Within r2SCAN, La2MgSn [#123] is found to have a density of states at the Fermi energy including spin-orbit interaction of 0.64 per eV per atom.